Computed values

| Compound | System | Method | Remark | Result |
|---|---|---|---|---|
| surface step BH2OC(CF3)(CHC(CF3)(O))* → BHOC(CF3)(CHC(CF3)(O))* + H* on the Ir(111) surface | - | harmonic transition-state theory on r2SCAN+rVV10//rev-vdW-DF2 | the same calculation in rev-vdW-DF2 missed its lab check on barriers; a bond is so stretched that an adsorbate may be little more than its pieces; a lower, chelated state may have been missed; the path may not begin at the reactant's pose; no saddle was found on the path | log10 of the forward rate coefficient in s⁻¹ at 200 °C 12.9; log10 of the forward rate coefficient in s⁻¹ at 300 °C 13.0; log10 of the forward rate coefficient in s⁻¹ at 400 °C 13.0 |
| the reaction Al(N(CH3)2)(dmap)* → Al(N(CH3)2)* + dmap* on Al/Cu-terminated θ-CuAl2(101) | dmap: 1-dimethylamino-2-propoxide | harmonic transition-state theory on RPBE//rev-vdW-DF2 | DFT didn't follow the whole path | log10 of the forward rate coefficient in s⁻¹ at 200 °C 3.1; log10 of the forward rate coefficient in s⁻¹ at 300 °C 5.1; log10 of the forward rate coefficient in s⁻¹ at 400 °C 6.5; log10 of the site-normalized backward rate constant in s⁻¹ at unit coverages, 300 °C 8.9 |
| the reaction AlH3(N(CH3)3)* → AlH3* + N(CH3)3* on Mo(110) precovered with 5.3 Br per nm² | 1.12 nm² cell | harmonic transition-state theory on RPBE//rev-vdW-DF2 | the layer rearranges into a higher form than its reference, and a lower one may exist; it may split as it lands; only an estimate, as no saddle converged; may be too fast, as any rise to the separated fragments isn't counted | log10 of the forward rate coefficient in s⁻¹ at 200 °C 1.4; log10 of the forward rate coefficient in s⁻¹ at 300 °C 3.7; log10 of the forward rate coefficient in s⁻¹ at 400 °C 5.3 |
| reaction Ni(CH2CHCH2)(Cp)* → Ni(CH2CHCH2)* + (Cp)* on Ni/Si-terminated NiSi(111) precovered with 2.6 Si per nm² | supercell area of 1.16 nm² | harmonic transition-state theory on RPBE//rev-vdW-DF2 | DFT didn't follow the whole path; may be too fast, as any rise to the separated fragments isn't counted | log10 of the forward rate coefficient in s⁻¹ at 200 °C 2.3; log10 of the forward rate coefficient in s⁻¹ at 300 °C 4.3; log10 of the forward rate coefficient in s⁻¹ at 400 °C 5.6 |
| reaction Hf(NH3)Cp2Cl2* → Hf(NH2)Cp2Cl2* + H* on Hf/N-terminated HfN(100) | - | harmonic transition-state theory on RPBE//rev-vdW-DF2 | the barrier may be far too high, as the path may not begin at the reactant's lowest pose; only an estimate, as no saddle converged | log10 of the forward rate coefficient in s⁻¹ at 200 °C 3.8; log10 of the forward rate coefficient in s⁻¹ at 300 °C 5.4; log10 of the forward rate coefficient in s⁻¹ at 400 °C 6.5 |
| the reaction SiH3Cl* → SiH3* + Cl* on Si-terminated tetragonal MoSi2(112) precovered with 5.6 I per nm² | 1.24 nm² cell | harmonic transition-state theory on rev-vdW-DF2 | this method missed its lab check on clean surfaces' barriers; the surface itself rearranges; the barrier may be too high, as the path starts above the reactants' lowest state; the layer rearranges into a higher form than its reference, and a lower one may exist; the search may have missed a lower arrangement of the layer | log10 of the forward rate coefficient in s⁻¹ at 200 °C -4.2; log10 of the forward rate coefficient in s⁻¹ at 300 °C -1.6; log10 of the forward rate coefficient in s⁻¹ at 400 °C 0.3; log10 of the site-normalized backward rate constant in s⁻¹ at unit coverages, 300 °C 2.0 |
| decomposition of Al(C2H5)3* to Al(C2H5)2* + C2H5* on the (110) face of RhAl terminated by both aluminum and rhodium and carrying 15.8 Al adatoms per square nanometer | supercell area of 1.01 nm² | harmonic transition-state theory on optB88-vdW//rev-vdW-DF2 | the same calculation in rev-vdW-DF2 missed its lab check on clean surfaces' barriers; the surface itself rearranges; may be too fast, as any rise to the separated fragments isn't counted | log10 of the forward rate coefficient in s⁻¹ at 200 °C 12.8; log10 of the forward rate coefficient in s⁻¹ at 300 °C 12.8; log10 of the forward rate coefficient in s⁻¹ at 400 °C 12.8; log10 of the reactive sticking probability at 300 °C 0.0 |
| reaction Ru(acac)2(CO)2* + H* → Ru(acac)(CO)2* + Hacac* on Al-terminated RuAl(100) precovered with 11.2 H per nm² | 1.61 nm² cell, Hacac: acetylacetone (enol), acac: acetylacetonate | harmonic transition-state theory on rev-vdW-DF2 | this method missed its lab check on clean surfaces' barriers; the barrier may be too low, as DFT didn't follow the whole path; DFT didn't follow the whole path; may be too fast, as any rise to the separated fragments isn't counted | log10 k_fwd (s⁻¹ per site, unit coverages) at 200 °C -9.8; log10 k_fwd (s⁻¹ per site, unit coverages) at 300 °C -5.7; log10 k_fwd (s⁻¹ per site, unit coverages) at 400 °C -2.8 |
| surface reaction SiBrN(CH3)2(a) → SiN(CH3)2(a) + Br(a) on the Si termination of HfSi(210) (unit cell axes b < c < a) | - | harmonic transition-state theory on optB88-vdW//rev-vdW-DF2 | the same calculation in rev-vdW-DF2 missed its lab check on barriers | log10 of the forward rate coefficient in s⁻¹ at 200 °C 12.5; log10 of the forward rate coefficient in s⁻¹ at 300 °C 12.6; log10 of the forward rate coefficient in s⁻¹ at 400 °C 12.6; log10 of the site-normalized backward rate constant in s⁻¹ at unit coverages, 300 °C 9.6 |
| reaction Ru(dmbd)(CO)3* → Ru(CH3C(CH2)C(CH2)CH2)(CO)3* + H* on Ru(10-15) | dmbd: 2,3-dimethylbutadiene | harmonic transition-state theory on RPBE//rev-vdW-DF2 | it probably has a faster way to split | log10 of the forward rate coefficient in s⁻¹ at 200 °C 6.9; log10 of the forward rate coefficient in s⁻¹ at 300 °C 7.9; log10 of the forward rate coefficient in s⁻¹ at 400 °C 8.6; log10 of the site-normalized backward rate constant in s⁻¹ at unit coverages, 300 °C 8.4; log10 of the reactive sticking probability at 300 °C 0.0 |
| oxygen transfer to the surface (WOF* → WF* + O*) on tetragonal WSi2(112) with Si termination and an initial O adatom density of 9.6 nm⁻² | supercell area of 1.24 nm² | harmonic transition-state theory on rev-vdW-DF2 | this method missed its lab check on clean surfaces' barriers; the surface itself rearranges; the layer rearranges into a higher form than its reference, and a lower one may exist; the layer has a lower arrangement that the search missed; the barrier may be too high, as the path starts above the reactants' lowest state; the saddle has no imaginary mode on a rigid slab; the search may have missed a lower arrangement of the layer; may include a further rebuilding of the surface; the barrier may be too low, as DFT didn't follow the whole path | log10 of the forward rate coefficient in s⁻¹ at 200 °C -8.6; log10 of the forward rate coefficient in s⁻¹ at 300 °C -4.9; log10 of the forward rate coefficient in s⁻¹ at 400 °C -2.2 |
| reaction AlH(Cp)* → AlH* + (Cp)* on Al-terminated NiAl(100) | - | harmonic transition-state theory on rev-vdW-DF2 | this method missed its lab check on barriers; an adsorbate's ring lies on the surface, and has nearly left its metal; the barrier may be far too high, as the path may not begin at the reactant's lowest pose; no saddle, as the path falls straight to the products | log10 of the forward rate coefficient in s⁻¹ at 200 °C 7.7; log10 of the forward rate coefficient in s⁻¹ at 300 °C 8.9; log10 of the forward rate coefficient in s⁻¹ at 400 °C 9.7 |
| RhH(CO)4(ads) → Rh(CO)4(ads) + H(ads) on the Rh(111) surface | - | harmonic transition-state theory on rev-vdW-DF2 | this method missed its lab check on barriers; a bond is so stretched that an adsorbate may be little more than its pieces; it probably has a faster way to split | log10 of the forward rate coefficient in s⁻¹ at 200 °C 12.8; log10 of the forward rate coefficient in s⁻¹ at 300 °C 12.8; log10 of the forward rate coefficient in s⁻¹ at 400 °C 12.9 |
| reaction Si2H6* → 2 SiH3* on Ni-terminated δ-Ni2Si(100) (axes b < a < c) precovered with 2.9 PF3 per nm² | supercell area of 1.05 nm² | harmonic transition-state theory on optB88-vdW//rev-vdW-DF2 | the same calculation in rev-vdW-DF2 missed its lab check on clean surfaces' barriers; the layer rearranges into a higher form than its reference, and a lower one may exist; it may split as it lands; the barrier may be too high, as the path starts above the reactants' lowest state; the saddle has no imaginary mode on a rigid slab; the barrier may be too low, as DFT didn't follow the whole path; an earlier saddle may be higher | log10 of the forward rate coefficient in s⁻¹ at 200 °C 3.2; log10 of the forward rate coefficient in s⁻¹ at 300 °C 4.9; log10 of the forward rate coefficient in s⁻¹ at 400 °C 6.1 |
| reaction SiH2I2* → SiH2I* + I* on Si-terminated C54-TiSi2(111) precovered with 3.9 (Cp) per nm² | supercell area of 1.82 nm² | harmonic transition-state theory on rev-vdW-DF2 | this method missed its lab check on clean surfaces' barriers; an adsorbed state may be short-lived; it may split as it lands; the layer has a lower arrangement that the search missed; the barrier may be far too high, as the top wasn't joined to the reactant; no saddle, as the path falls straight to the products | log10 of the forward rate coefficient in s⁻¹ at 200 °C 3.9; log10 of the forward rate coefficient in s⁻¹ at 300 °C 5.2; log10 of the forward rate coefficient in s⁻¹ at 400 °C 6.1 |
| surface reaction CO(ads) → C(ads) + O(ads) on Al/Co-terminated CoAl(110) with 6.6 CO per nm² coadsorbed | supercell area of 0.91 nm² | harmonic transition-state theory on r2SCAN+rVV10//rev-vdW-DF2 | the same calculation in rev-vdW-DF2 missed its lab check on clean surfaces' barriers; the layer rearranges into a higher form than its reference, and a lower one may exist; the slab's lower magnetic state isn't used | log10 of the forward rate coefficient in s⁻¹ at 200 °C -5.5; log10 of the forward rate coefficient in s⁻¹ at 300 °C -2.5; log10 of the forward rate coefficient in s⁻¹ at 400 °C -0.3 |